We ran DFT (PBEsol) on rhombohedral FOV (R-3m, No. 166) and found that its max. atomic spin moment ms is 1.585 μB.
When Mg2V3O8 (P31c) is calculated with PBE+U, the max. atomic spin moment ms is 1.030 μB.